Simulation summary

HSEsol predicts that monoclinic AgCdAlTe₃ (silver cadmium aluminum telluride) (Cm) has an electronic permittivity of 7.37, a lowest optical vibration at Γ of 33 cm⁻¹ and a highest vibration at Γ, with the longitudinal shift of 353 cm⁻¹.

DFT (r2SCAN) gives CdInSbTe (Pmn21) (temperature: 300) a lattice thermal conductivity along c at 300 K by the Boltzmann equation in r2SCAN of 5.13 W/(m K).

PBE0 predicts that rhombohedral MgHfO₃ (magnesium hafnium oxide) (R3̄) has a net magnetic moment of 0.00 μB per atom.

r²SCAN+rVV10 gives tetragonal InGe₂Sb (I4̄2d) a bulk modulus of 53 GPa.

isotropic Eliashberg theory in PBEsol predicts that Er3Ni2Ga4 (P-6) has a superconducting temperature by isotropic Eliashberg theory of 0.1 K.

DFT (r2SCAN) gives tetragonal intermetallic Zr₂Cd (I4/mmm) a shear modulus of 33 GPa and a Young's modulus of 88 GPa.

DFT (r2SCAN) gives Y4GeN3 (P63/mmc) a shear modulus of 91 GPa and a Young's modulus of 222 GPa.

optB86b-vdW predicts that monoclinic ZnSb₂F₈ (C2/m) has a volume of 14.6 Å³ per atom.

PBEsol, with HSE06's band energies predicts that trigonal K₃DySb₂O₆ (P3̄m1) has an acoustic phonons' share of the electrons' resistance, to the nearest 5% of 5 %, a momentum relaxation time of electrons of 9 fs, an electron mobility from full matrix elements, along the best axis of 21 cm²/(V s), a size of the Seebeck coefficient with 10¹⁸ electrons per cm³, by that model of 470 μV/K, an electrons' density-of-states mass on HSE06's bands of 1.16 mₑ and an electron mobility in the basal plane, where the crystal is tetragonal, trigonal or hexagonal of 21 cm²/(V s).

r²SCAN, with independent particles gives hexagonal intermetallic PrPtIn (P6̄2m) (gap: HSE06) a thickness for an optical density of 3 at 193 nm of 62 nm, a film's refractive index n at 193 nm of 1.20 and a film's extinction coefficient k at 193 nm of 1.80.

DFT (PBEsol) gives orthorhombic MgGeN2 (Pna21) a density of 4.40 g/cm³ and an energy above competing phases of -243 meV/atom. As measured, MgGeN2 (Pna21) has a density of 4.41 g/cm³ (X-ray density, X-ray powder diffraction).

DFT (r2SCAN) gives monoclinic Mg₅ZnO₆ (magnesium zinc oxide) (C2/m) an electronic permittivity of 3.23, a lowest optical vibration at Γ of 185 cm⁻¹, a highest vibration at Γ, with the longitudinal shift of 696 cm⁻¹ and a mean frequency of the polar vibrations of 324 cm⁻¹.

HSE06 with spin-orbit coupling gives rhombohedral CdGa₄Sb₄S (R3m) a share of the conduction edge's spins on one axis in HSE06 of 50 %, a spin splitting at the conduction edge in HSE06 of 0.000 meV, a band gap with spin-orbit coupling in HSE06 of 0.35 eV, a spin splitting at the valence edge in HSE06 of 0.000 meV, a linear coefficient of the valence edge's spin splitting in HSE06 of 0.01 eV Å and a linear coefficient of the conduction edge's spin splitting in HSE06 of 0.09 eV Å.

DFT (r2SCAN) gives monoclinic ZrTa₅C₅ (zirconium tantalum carbide) (C2/m) a net magnetic moment of 0.00 μB per atom.

DFT (r2SCAN) predicts that tetragonal BeZnSi₂P₄ (I4̄2m) has a bulk modulus of 98 GPa.

DFT (r2SCAN) gives Nb5Rh (Cmmm) a formation energy of -0.20 eV per atom.